Computed values

| crystal | case | theory | remark | result |
|---|---|---|---|---|
| B in place of one Ti atom 0.2 Å below the Si/Ti-terminated Ti5Si3(0001) surface | B relaxes off the site | RPBE on rescaled rev-vdW-DF2 geometries | the same calculation in rev-vdW-DF2 missed its lab check on pure metals | substitution energy E_sub with BH3 gas minus 3/2 H2 as the B reservoir and solid Ti as the Ti reservoir 0.72 eV; energy of segregation from the corresponding site 5.1 Å deep to this site (negative if favorable) -1.56 eV |
| the reaction IrCl(CO)3* + Si* → Ir(CO)3* + SiCl* on Ir(111) | - | optB88-vdW//rev-vdW-DF2 | the same calculation in rev-vdW-DF2 missed its lab check | activation barrier from reactants adsorbed at infinite separation 0.36 eV |
| amorphous In-Ga-Zn oxide (In:Ga:Zn = 1:2:1) | Zn atom (neighbours O at 1.89, 1.99 and 2.01 Å; nearest metal Ga at 2.91 Å; 1.77 Å from the defect) at an O vacancy (charge +1; the missing O was bonded to 2 Ga and 1 Zn; nearest metals Zn at 1.8 Å, Ga at 1.9 Å, Ga at 2.3 Å, Ga at 2.9 Å and Ga at 3.6 Å) | HSE06 on r2SCAN geometries | not checked against measurements; a learned potential made the glass; the isotropic part lacks core polarization; this form is never the stable one in HSE06 | ⁶⁷Zn isotropic hf coupling 121 MHz; ⁶⁷Zn hyperfine principal value (smallest in magnitude) 111 MHz; ⁶⁷Zn hyperfine principal value (intermediate in magnitude) 115 MHz; ⁶⁷Zn HFC tensor principal value of greatest magnitude 138 MHz |
| adsorbed CH3N(C)CH2CNCH on Co(0001) | - | optB88-vdW//rev-vdW-DF2 | the same calculation in rev-vdW-DF2 missed its lab check | formation energy relative to CH4(g), NH3(g) and H2(g) 6.46 eV |
| free-standing (100) slab of tetragonal (P42/nmc) Hf0.5Zr0.5O2 with 8 cation layers | hkl relative to a 3.6 Å × 3.6 Å × 5.2 Å cell, alternating Hf and Zr cation planes, each surface covered with 3 H2O per 37 Å² cell | r2SCAN on r2SCAN+rVV10 geometries | not checked against measurements; it may have no barrier to the lower form; only metastable | relative energy ΔE taking the bulk m-phase (P21/c) and isolated H2O at 0 K as zero 43.3 meV per cation |
| Hf adatom on a free-standing 1H-MoS2 monolayer with a nearest-neighbour S divacancy in the top layer | relaxed adsorption geometry, approach from above, periodic sheet of 79 atoms | r2SCAN+rVV10 | - | E_HOMO − E_vac (atom side) -5.55 eV; LUMO energy referenced to vacuum at the atom-bearing face -4.59 eV |
| MnP-type PtSi(010) with one adsorbed F atom per cell | 134 Å² surface cell | r2SCAN + Boltzmann transport | this method missed its lab check on pure metals | diffuse scattering fraction 1 - p (0 for specular scattering) 0.544; ⟨Δρ·d⟩ per surface, average over current directions, thick film 15.85 μΩ cm nm; Δρ·d per surface, thick-film limit, I ∥ [100] 16.85 μΩ cm nm; Δρ·d per surface, thick-film limit, I ∥ [001] 14.82 μΩ cm nm; diffuse scattering cross section per defect 31.8 Å²; defect contribution to resistivity times film thickness, relative to the clean surface and normalized to 1 defect/nm² 9.25 μΩ cm nm |
| reaction Sc(Me-amd)3(g) + 3 Al(C2H5)3(g) → Al3Sc(s) + 3 CH3CHNCH3(g) + 9 C2H4(g) + 3 HCN(g) + 6 H2(g) | Me-amd: N,N'-dimethylacetamidinate | ωB97M-V with measured sublimation enthalpies and rev-vdW-DF2's formation energy of the solid | this method missed its lab check | Δ_rH(298 K) 14.76 eV |
| SOCl2 bound to hydroxylated monoclinic HfO2(-111), areal OH densities: terminal 2.3/nm², bridging 2.3/nm² | associative (non-dissociative) adsorption at 0.76 nm⁻² | r2SCAN+rVV10 | not checked against measurements; partly dissociated, with a bond stretched by over 18%; at best metastable, as a reacted form is lower in r2SCAN+rVV10 | energy of adsorption, negative when adsorption is favorable -1.54 eV |
| F⁻ attack on SiH2(OH)–OSiH3 (molecular model of hydrogen silsesquioxane) in water with cleavage of the Si–O bond | associative pathway, 3 additional explicit waters, etchant concentration 1 mol/L | ωB97M-V/SMD//B3LYP-D4 | this method missed its lab check; the change with temperature is unreliable; rough, as its top isn't a saddle | ΔG‡(80 °C, largest rise from reactants or any earlier minimum) 74.5 kJ mol⁻¹; log₁₀(k_TST/s⁻¹) per bond (80 °C, [etchant] = 1 M) 1.8 |
| gas-phase dissociative ionization e⁻ + WEtCl5 → WCl5 + C2H5⁺ + 2 e⁻ | - | B2GP-PLYP-D3(BJ)//ωB97X-D3(BJ) | not checked against measurements | thermochemical reaction threshold ΔE(0 K) 9.17 eV |
| a-SiO2 (4.1 OH/nm²) | reaction OH* + Si(OH)(OtBu)3 → C12H27O4Si* + H2O (Si(OH)(OtBu)3 = tris(tert-butoxy)(hydroxy)silane), in-plane cell area 1.45 nm², pressure of the gas 10 Pa | transition-state theory on rev-vdW-DF2//r2SCAN+rVV10 | not checked against measurements; one patch of a glass that a learned potential made; the slab has a lower form; with estimated vibrations | Arrhenius activation energy for product desorption into the gas phase at 250 °C 0.59 eV; base-10 logarithm of the product desorption rate constant in s⁻¹ at 250 °C 6.5 |
| the reaction SiClI* → SiI* + Cl* on Si-terminated tetragonal MoSi2(112) | - | harmonic transition-state theory on r2SCAN+rVV10//rev-vdW-DF2 | the same calculation in rev-vdW-DF2 missed its lab check on barriers | log10(k_f/s⁻¹) at 200 °C 8.6; log10(k_f/s⁻¹) at 300 °C 9.3; log10(k_f/s⁻¹) at 400 °C 9.7 |
| cleavage of chlorine from surface-bound SiClI3, with SiI3 and Cl both staying adsorbed, on Mo3Si(110) terminated by silicon | - | rev-vdW-DF2 | this method missed its lab check; only an estimate, as no saddle converged; further bonds break past the saddle | energy barrier for the surface reaction from the adsorbed initial state 0.57 eV; transition-state energy relative to the gas-phase reactant -1.87 eV |
| oxygen-deficient tetragonal Hf0.5Zr0.5O2 (P42/nmc), 3.12% of O sites vacant with no charge compensation | Hf16Zr16O62 SQS supercell, one configuration, matched to the polar phase's (111) plane at 0% biaxial strain, own lowest-energy orientation | r2SCAN+rVV10 | - | mass density 8.307 g/cc; effective polar-mode frequency 179 1/cm |
| Zn substituting for one Ni atom at a depth of 3.8 Å in Si-terminated NiSi2(111) | - | rev-vdW-DF2 | - | vertical offset of Zn above the highest atoms of the clean substrate -3.72 Å; deviation of the zinc atom from the regular lattice position 0.09 Å; shortest d(Zn–Si) 2.46 Å; partial charge on Zn from Bader analysis -0.24 e; largest host-lattice atomic displacement u_max 0.21 Å |